Calculated properties

Compound, System, Method, Remark, Result
CH3-terminated Si(111) (one CH3 per surface Si atom), "surface Si atom (bonded to 3 Si, and to O of the adsorbate; 2.7 Å below the adsorbate-free surface's top heavy atom) beside reacted H2O2 (split into H2O (with no bond to the surface) and O (on Si)), adsorbed at an areal density of 0.87/nm²", HSE06 ΔSCF on r²SCAN+rVV10 geometries, other products may be lower, "core-level Si 2p3/2 binding energy (from the vacuum level of the adsorbate-free surface, calibrated to one measured line) 103.68 eV; core-level Si 2p3/2 binding-energy shift (relative to the substrate's own line) 0.53 eV"
rutile TiO2 with 4 La for Ti and 2 O vacancies in 8 formula units, "lowest arrangement found, stress-free, space group Cc", r²SCAN+rVV10, not checked against measurements; the rutile cell is probably only metastable; the rutile cell is partly reconstructed, mean bond length of La 2.432 Å; shortest bond of La 2.266 Å; effective coordination number of La 6; largest displacement of La from its ideal site 0.70 Å; mean bond length of Ti 1.893 Å; shortest bond of Ti 1.769 Å